Calculated properties

Calculations on Al₁₂Zn₃Cu (P4/mmm, #123) with r2SCAN meta-GGA yield a Cu 3d partial density of states at the Fermi level per eV per Cu atom of 0.13, a Zn 3d partial density of states at the Fermi level per eV per Zn atom of 0.019 and an Al 3p partial density of states at the Fermi level per eV per Al atom of 0.26. With r2SCAN+rVV10, we obtain for MnNi₃Se₈ (R3̄m, #166) a Ni 3d partial density of states at the Fermi level per eV per Ni atom of 0.39, a Mn 3d partial density of states at the Fermi level per eV per Mn atom of 0.15 and a Se 4p partial density of states at the Fermi level per eV per Se atom of 0.35. Calculations on Ca3Mg7Pt4 (C2/m) with r2SCAN meta-GGA yield a Ca 3d partial density of states at the Fermi level per eV per Ca atom of 0.35 and a Pt 5d partial density of states at the Fermi level per eV per Pt atom of 0.12. Calculations on AuAg₃Mg₄ (R3̄m, #166) with r2SCAN meta-GGA yield an Ag 4d partial density of states at the Fermi level per eV per Ag atom of 0.026 and an Au 5d partial density of states at the Fermi level per eV per Au atom of 0.044. With r2SCAN meta-GGA, we obtain for CuPd₂Ba₃ (Pnma, #62) a Ba 5d partial density of states at the Fermi level per eV per Ba atom of 0.80, a Pd 4d partial density of states at the Fermi level per eV per Pd atom of 0.12 and a Cu 3d partial density of states at the Fermi level per eV per Cu atom of 0.082. Calculations on In₅AgSc₂ (Pbam, #55) with r2SCAN meta-GGA yield a Sc 3d partial density of states at the Fermi level per eV per Sc atom of 0.74, an Ag 4d partial density of states at the Fermi level per eV per Ag atom of 0.053, an In 5s partial density of states at the Fermi level per eV per In atom of 0.039 and an In 5p partial density of states at the Fermi level per eV per In atom of 0.21. With r2SCAN meta-GGA, we obtain for ScMn6GaSn5 (P-6m2) a Sc 3d partial density of states at the Fermi level per eV per Sc atom of 1.12, a Mn 3d partial density of states at the Fermi level per eV per Mn atom of 0.77, a Ga 4s partial density of states at the Fermi level per eV per Ga atom of 0.038, a Ga 4p partial density of states at the Fermi level per eV per Ga atom of 0.17, a Sn 5s partial density of states at the Fermi level per eV per Sn atom of 0.031 and a Sn 5p partial density of states at the Fermi level per eV per Sn atom of 0.26. Calculations on SnSc₂S (R3̄m, #166) with r2SCAN meta-GGA yield a Sc 3d partial density of states at the Fermi level per eV per Sc atom of 0.86, a Sn 5s partial density of states at the Fermi level per eV per Sn atom of 0.028, a Sn 5p partial density of states at the Fermi level per eV per Sn atom of 0.44 and a S 3p partial density of states at the Fermi level per eV per S atom of 0.054.